DFT results

compound & space group & case & theory & electron affinity χ [eV] \\
\hline
potassium tetrafluoroaluminate & I$\bar{4}$m2 & (100) slab, 14.6 Å film & r2SCAN+rVV10 & 2.07 \\